At the PET-MAD-S 1.6 (machine-learned potential) level, TaSbAs [P1] shows a ΔH_mix relative to TaAs2 (C2/m) and TaSb2 (C2/m) of 19.29 meV per atom.